DFT results

When a Cl atom (in Cl3Hf; bonded to Hf, and to Ga of the surface) of reacted HfCl4 (split into Cl3Hf (on F and Ga) and Cl (on Ga)) on fluorinated β-Ga2O3(010), with 2.9 terminal F and 8.7 bridging F per nm² (coverage 0.73 per nm²) is calculated with r²SCAN ΔSCF on r²SCAN+rVV10 geometries (remark: its lab check passed, but had no case like this; the surface is metastable, as it has a lower form; other products may be lower), the Cl 2p3/2 core-level binding energy (CLBE, from the surface's pre-adsorption vacuum level, aligned to one measured peak) is 205.80 eV. When a Cl atom (bonded to C of the surface) of reacted SiCl4 (split into Cl3Si (on C) and Cl (on C)) on hydrogen-free diamond(100) (2×1) symmetric-dimer surface (surface coverage 0.99 nm⁻²) is calculated with PBEsol ΔSCF on r²SCAN+rVV10 geometries (remark: its lab check passed, but had no case like this; other products may be lower), the Cl 2p3/2 core-level binding energy (CLBE, from the surface's pre-adsorption vacuum level, aligned to one measured peak) is 205.09 eV. When a Cl atom (bonded to Si of the surface) of reacted ZrCl4 (split into Cl3FZr (with F from the slab, on F) and Cl (on Si)) on Si(111) slab with every first-layer Si singly terminated by F (surface coverage 0.87 nm⁻²) is calculated with HSE06 ΔSCF on r²SCAN+rVV10 geometries (remark: its lab check passed, but had no case like this; an idealized termination; other products may be lower), the Cl 2p3/2 core-level binding energy (CLBE, from the surface's pre-adsorption vacuum level, aligned to one measured peak) is 205.43 eV. We ran PBEsol ΔSCF on r²SCAN+rVV10 geometries on a Cl atom (bonded to Hf of the surface) of reacted Cl2 (split into Cl (on Hf) and Cl (on O)) on clean monoclinic HfO2(001) slab (surface coverage 0.95 nm⁻²) (remark: its lab check passed, but had no case like this; the surface is metastable, as it has a lower form; other products may be lower) and found that its Cl 2p3/2 core-level binding energy (CLBE, from the surface's pre-adsorption vacuum level, aligned to one measured peak) is 204.11 eV. We ran RPBE ΔSCF on r²SCAN+rVV10 geometries on a Cl atom (bonded to Si, and to Al of the surface; one of 2 alike) of intact adsorbed SiHCl3 on adsorbate-free Al(111) (surface coverage 0.91 nm⁻²) (remark: its lab check passed, but had no case like this; partly dissociated, with a bond stretched by over 18%; at best metastable, as a reacted form is lower) and found that its Cl 2p3/2 binding energy (referenced to the Fermi level, calibrated to one measured line) is 198.74 eV. When a Cl atom (bonded to Cl, and to Al of the surface) of intact adsorbed Cl2 on clean (10-10) surface of AlN (surface coverage 1.08 nm⁻²) is calculated with HSE06 ΔSCF on r²SCAN+rVV10 geometries (remark: its lab check passed, but had no case like this; at best metastable, as a reacted form is lower; less sure, as electrons probably drifted into a level that the hole pulls down), the Cl 2p3/2 core-level binding energy (CLBE, from the surface's pre-adsorption vacuum level, aligned to one measured peak) is 205.12 eV. We ran r²SCAN ΔSCF on r²SCAN+rVV10 geometries on a Cl atom (in CH3AlCl; bonded to Al, and to La of the surface; accepting 2 H bonds from O) of the adsorbed product of the step O-H* + AlMe2Cl → O-AlMeCl* + CH4 on hydroxylated hexagonal La2O3(0001), with 10.0 OH per nm² (coverage 0.83 per nm²) (remark: its lab check passed, but had no case like this; one of several forms of this termination; the surface is metastable, as it has a lower form; the product may have lower forms; a little less sure, as it converged slowly) and found that its Cl 2p3/2 core-level binding energy (CLBE, from the surface's pre-adsorption vacuum level, aligned to one measured peak) is 202.97 eV. When a Cl atom (bonded to Si, and to Rh of the surface; one of 3 alike) of intact adsorbed SiHCl3 on adsorbate-free Rh(111) (surface coverage 1.01 nm⁻²) is calculated with PBEsol ΔSCF on r²SCAN+rVV10 geometries (remark: its lab check passed, but had no case like this; at best metastable, as a reacted form is lower), the Cl 2p3/2 binding energy (referenced to the Fermi level, calibrated to one measured line) is 200.27 eV. When a Cl atom (bonded to 2 Zn of the surface) of reacted AlMe2Cl (split into C2H6Al (on F, O and Zn) and Cl (on Zn)) on fluorinated wurtzite ZnO(10-10) with 11.9 F per nm² (surface coverage 0.75 nm⁻²) is calculated with r²SCAN ΔSCF on r²SCAN+rVV10 geometries (remark: its lab check passed, but had no case like this; the surface is metastable, as it has a lower form; other products may be lower), the Cl 2p3/2 core-level binding energy (CLBE, from the surface's pre-adsorption vacuum level, aligned to one measured peak) is 205.46 eV. We ran RPBE ΔSCF on r²SCAN+rVV10 geometries on a Cl atom (bonded to 3 Ta of the surface; one of 3 alike) of reacted WCl5 (split into ClW (on Ta) and 4 × Cl (on Ta)) on adsorbate-free Ta(110) (surface coverage 0.81 nm⁻²) (remark: its lab check passed, but had no case like this; other products may be lower) and found that its Cl 2p3/2 binding energy (referenced to the Fermi level, calibrated to one measured line) is 199.62 eV. When a Cl atom (bonded to 2 F, and to O of the surface) of intact adsorbed ClF3 on hydroxyl-covered anatase TiO2(001) with a terminal OH density of 4.7 × 10¹⁴ cm⁻² (surface coverage 0.78 nm⁻²) is calculated with PBEsol ΔSCF on r²SCAN+rVV10 geometries (remark: its lab check passed, but had no case like this; the real surface's full reconstruction is left out; partly dissociated, with a bond stretched by over 18%; less sure, as electrons probably drifted into a level that the hole pulls down; functionals disagree widely), the Cl 2p3/2 core-level binding energy (CLBE, from the surface's pre-adsorption vacuum level, aligned to one measured peak) is 208.56 eV. When a Cl atom (bonded to 3 Co of the surface) of adsorbed atomic Cl on adsorbate-free Co(0001) (surface coverage 1.19 nm⁻²) is calculated with PBEsol ΔSCF on r²SCAN+rVV10 geometries, the Cl 2p3/2 binding energy (referenced to the Fermi level, calibrated to one measured line) is 198.76 eV. We ran PBEsol ΔSCF on r²SCAN+rVV10 geometries on a Cl atom (bonded to P; one of 3 alike) of intact adsorbed PCl3 on (111) surface of iridium with 25% of its fcc hollows occupied by oxygen in a 2×2 superstructure (surface coverage 0.98 nm⁻²) (remark: its lab check passed, but had no case like this; at best metastable, as a reacted form is lower) and found that its Cl 2p3/2 binding energy (referenced to the Fermi level, calibrated to one measured line) is 199.09 eV. When a Cl atom (bonded to Ge of the surface; one of 2 alike) of reacted Cl2 (split into 2 × Cl (on Ge)) on H-terminated Ge(100)-(2×1) (one H per dimer atom) (surface coverage 0.78 nm⁻²) is calculated with r²SCAN ΔSCF on r²SCAN+rVV10 geometries (remark: other products may be lower), the Cl 2p3/2 core-level binding energy (CLBE, from the surface's pre-adsorption vacuum level, aligned to one measured peak) is 203.19 eV.